With r²SCAN, we obtain for Y5Zr4Co4 [I4/m] an electrons per atom (filled shells, Y 4d) of 2.1, a band centre from the Fermi level (filled shells, Y 4d) of -1.62 eV, an electrons per atom (filled shells, Zr 4d) of 3.1, a band centre from the Fermi level (filled shells, Zr 4d) of -1.45 eV, an electrons per atom (filled shells, Co 3d) of 7.8 and a band centre from the Fermi level (filled shells, Co 3d) of -2.10 eV.

Calculations on tetragonal ZnCo2Sc5 [I4/mcm] with r²SCAN yield a resistivity times mean free path along worst axis of 31.4 ×10⁻¹⁶ Ω m².